Computed values

formula & symmetry & case & functional & remark & isotropic ¹³C hyperfine coupling constant [MHz] & ¹³C anisotropic hyperfine parameter b (A∥ = a + 2b) [MHz] & N↑ − N↓ in the atom's Voronoi cell [electrons] & site-projected net spin of s character (PAW sphere) [electrons] & l = 1 component of the spin population in the atom's PAW sphere [electrons] \\
\hline
3C-SiC & F-43m & $\mathrm{Au_{Si}}$, 3C polytype, charge +1, spin 1, about C1 symmetry, nucleus: C with 3 Si at 1.86 to 1.90 Å and 1 Au at 2.10 Å, 3.46 Å from the atom with the most spin & DFT-HSE06 & the ground state is unsure & 12.6 & 12.9 & 0.293 & 0.009 & 0.156 \\